Calculated properties

r²SCAN run on β-Si3N4 in P63/m, Fe on Si's site, charge -1, 5 unpaired electrons finished: Fe-N bond length (4 nearest N atoms) = 1.89 angstrom, spring constant along the Fe–N axis for each of the 4 nearest N atoms = 12.8 eV/Å²
GGA-PBEsol run on AlN, interstitial iron, charge +1, 3 unpaired electrons finished: distance from Fe to each of its 4th through 6th closest N neighbors = 2.42 angstrom, Fe–N stretching force constant for the 4th to 6th nearest N atoms = 0.4 eV/Å²